Crystal	Space group	Case	Functional	Peak isothermal entropy change in a 5 T field [J/(kg K)]	Volumetric ΔS_max magnitude (0–5 T) [mJ/(cm³ K)]
F6NiPt	R-3	couplings: orders, transition: Curie, tesla: 5	UppASD on a fit to orders in r2SCAN+U	12.7	81.1
double perovskite MnNiO6Sc2	-	couplings: orders, transition: Curie, tesla: 5	UppASD on a fit to orders in r2SCAN+U	19.6	99